Simulation summary

At the B3LYP-D4/C-PCM with no outer waters level, [InCl4(H2O)2]⁻(aq) (distorted octahedral, singlet) shows a minimum bond length r_min(In–Cl) of 2.485 Å, a longest In–Cl bond length of 2.501 Å, a shortest In–O(water) distance of 2.388 Å and a longest In–O(aqua) distance of 2.397 Å.